DFT results

Zr₄ZnAs (space group P4/mcc)
functional: r2SCAN meta-GGA
reflectivity (450 nm): 49 %
reflectivity (550 nm): 56 %
reflectivity (633 nm): 56 %
reflectivity (650 nm): 56 %